| Crystal | Functional | Remark | E_a from the adsorbed reactant [eV] |
|---|---|---|---|
| the reaction CH3CH2CCHCHCHCH* → CH3CH2CCHCCHCH* + H* on Co/Si-terminated CoSi2(110) | optB88-vdW//rev-vdW-DF2 | the same calculation in rev-vdW-DF2 missed its lab check | 0.41 |
| dissociation of adsorbed AlClI into AlCl* and I* on Al-terminated ZrAl3(110) (D0₂₃ structure) | RPBE//rev-vdW-DF2 | - | 0.10 |